Simulation summary

Calculations on amorphous Zr-doped TiO$_2$ (15 cation % Zr) with DFT-r2SCAN (remark: a learned potential made the glass) yield a static dielectric constant ε_0 of 30.5.
Calculations on a-Si33.5B5.9O30.3N30.3 with DFT-r2SCAN (remark: a learned potential made the glass) yield a static dielectric constant ε_0 of 6.10.